Calculations on SnC5ONH4SCl in P-1 with r2SCAN+rVV10 yield a density-of-states mass of conduction electrons of 6.7 mₑ, a Nc at 300 K of 4.4e+20 per cm³, an energy of the next conduction band above the lowest one of 0.10 eV, an effective mass of a hole (m*h) of 2.0 mₑ, a m*_DOS,h of 3.1 mₑ and a VB effective density of states at 300 K of 1.4e+20 per cm³. With r2SCAN+rVV10, we obtain for triclinic C4H8Br4STe in P-1 a density-of-states mass of conduction electrons of 1.9 mₑ, a Nc at 300 K of 6.6e+19 per cm³, an energy of the next conduction band above the lowest one of 0.07 eV, an effective mass of a hole (m*h) of 1.7 mₑ, a m*_DOS,h of 3.1 mₑ and a VB effective density of states at 300 K of 1.4e+20 per cm³. With r²SCAN, we obtain for monoclinic RhSbO4 in P21/c a density-of-states mass of conduction electrons of 2.7 mₑ, a Nc at 300 K of 1.1e+20 per cm³, an energy of the next conduction band above the lowest one of 0.40 eV, an effective mass of a hole (m*h) of 3.2 mₑ, a m*_DOS,h of 5.7 mₑ and a VB effective density of states at 300 K of 3.4e+20 per cm³. With r2SCAN+rVV10, we obtain for Rb3NdDy2S6 in C2/m a density-of-states mass of conduction electrons of 1.3 mₑ, a Nc at 300 K of 3.9e+19 per cm³, an energy of the next conduction band above the lowest one of 0.39 eV, an effective mass of a hole (m*h) of 0.89 mₑ, a m*_DOS,h of 1.8 mₑ and a VB effective density of states at 300 K of 5.9e+19 per cm³. Calculations on monoclinic SnTiZr2O8 in P2 with r²SCAN yield a density-of-states mass of conduction electrons of 5.4 mₑ, a Nc at 300 K of 3.2e+20 per cm³, an energy of the next conduction band above the lowest one of 0.46 eV, an effective mass of a hole (m*h) of 3.2 mₑ, a m*_DOS,h of 4.5 mₑ and a VB effective density of states at 300 K of 2.4e+20 per cm³. With r²SCAN, we obtain for monoclinic Np3NiTl2O12 in C2/m a density-of-states mass of conduction electrons of 15 mₑ, a Nc at 300 K of 1.5e+21 per cm³, a splitting between the lowest CB and the next like-spin CB of 0.00 eV, an opposite-spin CB edge relative to the overall CB minimum of 0.04 eV, a m*_DOS,h of 19 mₑ and a VB effective density of states at 300 K of 2.1e+21 per cm³. With r²SCAN, we obtain for rhombohedral ScBiO3 in R3c a density-of-states mass of conduction electrons of 1.4 mₑ, a Nc at 300 K of 4.3e+19 per cm³, an energy of the next conduction band above the lowest one of 0.86 eV, an effective mass of a hole (m*h) of 3.9 mₑ, a m*_DOS,h of 16 mₑ and a VB effective density of states at 300 K of 1.6e+21 per cm³. With r²SCAN, we obtain for orthorhombic AlZnON in Pca21 a density-of-states mass of conduction electrons of 0.28 mₑ, a Nc at 300 K of 3.8e+18 per cm³, an energy of the next conduction band above the lowest one of 1.97 eV, an effective mass of a hole (m*h) of 2.1 mₑ, a m*_DOS,h of 4.9 mₑ and a VB effective density of states at 300 K of 2.7e+20 per cm³. Calculations on hexagonal YF3 in P63/mmc with r²SCAN yield a density-of-states mass of conduction electrons of 6.1 mₑ, a Nc at 300 K of 3.7e+20 per cm³, an energy of the next conduction band above the lowest one of 0.00 eV, an effective mass of a hole (m*h) of 2.7 mₑ, a m*_DOS,h of 4.1 mₑ and a VB effective density of states at 300 K of 2.1e+20 per cm³. Calculations on orthorhombic AlBeNa3Si2O8 in P21212 with r²SCAN yield a density-of-states mass of conduction electrons of 0.50 mₑ, a Nc at 300 K of 8.8e+18 per cm³, an energy of the next conduction band above the lowest one of 2.58 eV, an effective mass of a hole (m*h) of 5.0 mₑ, a m*_DOS,h of 15 mₑ and a VB effective density of states at 300 K of 1.4e+21 per cm³. Calculations on tetragonal C8H9F8N4NiSb in P4/nmm with r2SCAN+rVV10 yield a density-of-states mass of conduction electrons of 4.7 mₑ, a Nc at 300 K of 2.6e+20 per cm³, a splitting between the lowest CB and the next like-spin CB of 0.00 eV, an effective mass of a hole (m*h) of 22 mₑ, a m*_DOS,h of 16 mₑ and a VB effective density of states at 300 K of 1.5e+21 per cm³. Calculations on RuAsTe in P21 with r²SCAN yield a density-of-states mass of conduction electrons of 4.3 mₑ, a Nc at 300 K of 2.3e+20 per cm³, an energy of the next conduction band above the lowest one of 0.00 eV, an effective mass of a hole (m*h) of 1.1 mₑ, a m*_DOS,h of 1.2 mₑ and a VB effective density of states at 300 K of 3.5e+19 per cm³. Calculations on monoclinic CoGd4Cl5 in C2/m with r2SCAN+rVV10 yield a density-of-states mass of conduction electrons of 4.7 mₑ, a Nc at 300 K of 2.5e+20 per cm³, a splitting between the lowest CB and the next like-spin CB of 0.21 eV, an effective mass of a hole (m*h) of 2.2 mₑ, a m*_DOS,h of 3.4 mₑ and a VB effective density of states at 300 K of 1.6e+20 per cm³. Calculations on monoclinic Np2LaNa3Te6 in C2/m with r2SCAN+rVV10 yield a density-of-states mass of conduction electrons of 0.79 mₑ, a Nc at 300 K of 1.8e+19 per cm³, a splitting between the lowest CB and the next like-spin CB of 0.19 eV, an opposite-spin CB edge relative to the overall CB minimum of 0.33 eV, an effective mass of a hole (m*h) of 0.83 mₑ and a m*_DOS,h of 0.54 mₑ. Calculations on tetragonal SnHfO4 in I41md with r²SCAN yield a density-of-states mass of conduction electrons of 0.35 mₑ, a Nc at 300 K of 5.2e+18 per cm³, an energy of the next conduction band above the lowest one of 0.74 eV, an effective mass of a hole (m*h) of 1.9 mₑ, a m*_DOS,h of 1.8 mₑ and a VB effective density of states at 300 K of 6.1e+19 per cm³. With r2SCAN+U, we obtain for orthorhombic MoPbRbF6 in Imma a density-of-states mass of conduction electrons of 0.55 mₑ, a Nc at 300 K of 1e+19 per cm³, a splitting between the lowest CB and the next like-spin CB of 0.91 eV, an opposite-spin CB edge relative to the overall CB minimum of 0.15 eV, an effective mass of a hole (m*h) of 26 mₑ and a m*_DOS,h of 8.3 mₑ.